Crystal & Space group & Case & Method & Remark & Result \\
\hline
selenium & P3$_1$21, no. 152 & under biaxial strain of -1% in the (0001) plane & LDA & - & energy relative to the unstrained cell 0.908 meV/atom; mean in-plane stress, positive in tension -0.494 GPa \\
ordered ZnS$_{0.5}$Se$_{0.5}$ & P3m1, no. 156 & +1% biaxial strain parallel to (0001), zero out-of-plane strain & Stillinger-Weber (force field) & - & energy relative to the unstrained cell 2.311 meV/atom; mean in-plane stress, positive in tension 1.720 GPa \\
rocksalt lead(II) sulfide & - & under biaxial strain of +1.5% in the (001) plane & PBE & - & energy relative to the unstrained cell 4.612 meV/atom; mean in-plane stress, positive in tension 1.843 GPa \\
Sb$_2$TaNbS$_8$ & - & freestanding sheet, under an in-plane biaxial strain of -0.5% & PBE & - & energy relative to the unstrained cell 0.570 meV/atom; mean in-plane stress, positive in tension -0.465 N/m \\
GaAlO$_3$ & R$\bar{3}$, no. 148 & under biaxial strain of -1.6% in the (0001) plane & PET-MAD-S 1.6+D3(BJ) (machine-learned potential) & - & energy relative to the unstrained cell 7.904 meV/atom; mean in-plane stress, positive in tension -8.984 GPa \\
HfZr$_3$Au$_6$In$_6$ & I$\bar{4}$2m, no. 121 & -2.4% biaxial strain parallel to (001), zero out-of-plane strain & PET-OMat-S (machine-learned potential) & - & energy relative to the unstrained cell 17.18 meV/atom; mean in-plane stress, positive in tension -6.015 GPa \\
ordered HgS$_{0.5}$Se$_{0.5}$ & P$\bar{4}$m2, no. 115 & under biaxial strain of -0.5% in the (001) plane & PBEsol & doubtful: it includes the strain energy of another functional's geometry & energy relative to the unstrained cell -1.429 meV/atom \\
TlSe-type In$_{0.5}$Ga$_{0.5}$Se & - & under biaxial strain of -4.5% in the (100) plane & PBE & - & energy relative to the unstrained cell 23.35 meV/atom; mean in-plane stress, positive in tension -3.205 GPa \\
Ga2Al2AsSb3 & R3m & -2.25% uniaxial strain along [0001] & LDA & - & energy relative to the unstrained cell 4.590 meV/atom; uniaxial stress, positive in tension -2.452 GPa \\
WSSe & - & freestanding sheet, under an in-plane biaxial strain of +2% & PET-OMat-S+D3(BJ) (machine-learned potential) & - & energy relative to the unstrained cell 11.49 meV/atom; mean in-plane stress, positive in tension 2.944 N/m \\
Ga2PAs & Pmn21 & +2% biaxial strain in the (001) plane & GFN1-xTB (tight binding) & - & energy relative to the unstrained cell 5.016 meV/atom; mean in-plane stress, positive in tension 1.714 GPa \\
Mg3ZnO4 & Pmmm & +1.12% shear strain between [001] and [100] & MACE-MPA-0 (machine-learned potential) & - & energy relative to the unstrained cell 0.260 meV/atom; shear stress 0.760 GPa \\
ordered Al$_{0.75}$Ga$_{0.25}$As & P$\bar{4}$3m, no. 215 & under biaxial strain of +4.5% in the (111) plane & r²SCAN & doubtful: it includes the strain energy of another functional's geometry & energy relative to the unstrained cell 68.00 meV/atom \\
zincblende tin carbide & - & -0.8% [110] uniaxial strain & PBEsol & - & energy relative to the unstrained cell 0.798 meV/atom \\
Sc$_2$VN$_3$ & P$\bar{3}$m1, no. 164 & +2.4% [11$\bar{2}$0] uniaxial strain & PET-OMAD-S (machine-learned potential) & - & energy relative to the unstrained cell 6.877 meV/atom; uniaxial stress, positive in tension 9.109 GPa \\
yavapaiite-type BaMoP$_2$O$_8$ & - & +1.6% biaxial strain parallel to (001), zero out-of-plane strain & PBEsol & - & energy relative to the unstrained cell 3.399 meV/atom; mean in-plane stress, positive in tension 2.828 GPa \\
ordered ZnSe$_{0.5}$Te$_{0.5}$ & P3m1, no. 156 & under biaxial strain of +3% in the (0001) plane & PBE+U & - & energy relative to the unstrained cell 13.47 meV/atom; mean in-plane stress, positive in tension 2.743 GPa \\
Co$_2$NiSi$_6$ & I4/mmm, no. 139 & under biaxial strain of +2.4% in the (001) plane & GFN1-xTB (tight binding) & - & energy relative to the unstrained cell 5.929 meV/atom; mean in-plane stress, positive in tension 2.924 GPa \\
TiNbGe$_2$ & Cmmm, no. 65 & sheared by +1.2% between the [010] and [001] axes & PET-OMat-S (machine-learned potential) & - & energy relative to the unstrained cell 0.201 meV/atom; shear stress 0.258 GPa \\
CaMnBi$_2$ & P4/nmm, no. 129 & under biaxial strain of +1.2% in the (100) plane & PBEsol & doubtful & energy relative to the unstrained cell 1.053 meV/atom \\
Ta$_3$NbSe$_{16}$I$_2$ & F222, no. 22 & +2% strain along [001], no Poisson relaxation & PBEsol & - & energy relative to the unstrained cell 1.258 meV/atom; uniaxial stress, positive in tension 0.831 GPa \\
CuAu-I ordered In$_{0.5}$Ga$_{0.5}$As & P$\bar{4}$m2, no. 115 & under biaxial strain of -0.75% in the (001) plane & PBE & - & energy relative to the unstrained cell 0.897 meV/atom; mean in-plane stress, positive in tension -0.648 GPa \\
ZrTa$_2$Nb$_3$N$_6$ & Cm, no. 8 & -1.5% [001] uniaxial strain & PET-MAD-S 1.6 (machine-learned potential) & - & energy relative to the unstrained cell 3.466 meV/atom; uniaxial stress, positive in tension -6.854 GPa \\
HfZr2N3 & Immm & +2% biaxial strain in the (100) plane & PET-OMat-S (machine-learned potential) & - & energy relative to the unstrained cell 12.64 meV/atom; mean in-plane stress, positive in tension 8.397 GPa \\
ordered WS$_{0.5}$Se$_{1.5}$ & - & freestanding sheet, uniaxial ΔL/L$_0$ = +1% along the in-plane direction orthogonal to a shortest lattice vector & PET-OMat-S (machine-learned potential) & - & energy relative to the unstrained cell 1.055 meV/atom; uniaxial stress, positive in tension 1.081 N/m \\
GeSi$_2$N$_4$ & P2$_1$/m, no. 11 & under biaxial strain of -0.5% in the (100) plane & PET-OMat-S (machine-learned potential) & - & energy relative to the unstrained cell 0.788 meV/atom; mean in-plane stress, positive in tension -2.202 GPa \\
TiMn$_2$ & P6$_3$/mmc, no. 194 & under biaxial strain of -2% in the (0001) plane & SevenNet-0 (machine-learned potential) & - & energy relative to the unstrained cell 7.554 meV/atom; mean in-plane stress, positive in tension -5.030 GPa \\
TaWRu$_3$Co$_3$ & P4mm, no. 99 & under biaxial strain of +0.75% in the (001) plane & PET-MAD-S 1.6 (machine-learned potential) & - & energy relative to the unstrained cell 1.678 meV/atom; mean in-plane stress, positive in tension 2.697 GPa \\
CuGe$_3$Te$_4$ & Cmmm, no. 65 & -0.8% [001] uniaxial strain & CHGNet 0.3.0 (machine-learned potential) & - & energy relative to the unstrained cell 0.104 meV/atom; uniaxial stress, positive in tension -0.159 GPa \\
zincblende boron phosphide & F$\bar{4}$3m, no. 216 & under biaxial strain of +2.25% in the (001) plane & r2SCAN+D3(BJ)-ATM & - & energy relative to the unstrained cell 14.36 meV/atom; mean in-plane stress, positive in tension 8.526 GPa \\
Mg$_5$Zn$_2$O$_7$ & R$\bar{3}$m, no. 166 & +4.5% strain along [11$\bar{2}$0], no Poisson relaxation & PBEsol & - & energy relative to the unstrained cell 16.90 meV/atom; uniaxial stress, positive in tension 12.52 GPa \\
In$_3$GaN$_3$As & P3m1, no. 156 & under biaxial strain of +2% in the (11$\bar{2}$0) plane & SevenNet-0 (machine-learned potential) & doubtful: it relaxed to a cell whose proportions differ from the given one's by over 8% & energy relative to the unstrained cell 3.911 meV/atom; mean in-plane stress, positive in tension 1.848 GPa \\